Computed values

| Crystal | Space group | System | Functional | Remark | Smallest eigenvalue of the on-site force-constant matrix of I [eV/Å²] | I self-force constant in the principal direction of intermediate stiffness [eV/Å²] | Maximum principal value of the onsite force-constant tensor Φ<sub>ii</sub> of the iodine atom [eV/Å²] |
|---|---|---|---|---|---|---|---|
| diamond cubic Si | Fd-3m | substitutional I atom, charge state +2, 1 unpaired electron | DFT-HSE06 | from a small supercell, whose images affect the defect strongly | 3.6 | 3.6 | 4.6 |